Simulation summary

Compound; Case; Method; Remark; Sphere-projected s population difference for the same atom (defective minus defect-free)
amorphous Ga-Zn oxide (Ga:Zn = 2:1); "Ga atom (with a share of the trapped electrons; neighbours O at 1.85, 1.90 and 1.94 Å; H at 1.94 Å; nearest metal Ga at 2.45 Å; 1.68 Å from the defect) at an O vacancy holding one H (charge -1; as H on metal; the missing O was bonded to 3 Ga; nearest metals Ga at 1.7 Å, Ga at 1.8 Å, Ga at 2.2 Å, Zn at 2.9 Å and Ga at 3.1 Å)"; r2SCAN; "a learned potential made the glass; metals trap two of the electrons"; 0.06
amorphous Ga-Zn oxide (Ga:Zn = 1:1); "Ga atom (with a share of the trapped electrons; neighbours O at 1.88 and 1.92 Å; H at 1.65 Å; nearest metal Ga at 2.52 Å; 1.15 Å from the defect) at an O vacancy holding one H (charge -1; as H on metal; the missing O was bonded to 2 Ga and 1 Zn; nearest metals Ga at 1.2 Å, Ga at 1.7 Å, Zn at 2.7 Å, Ga at 3.5 Å and Zn at 3.6 Å)"; r2SCAN; "a learned potential made the glass; metals trap two of the electrons"; 0.11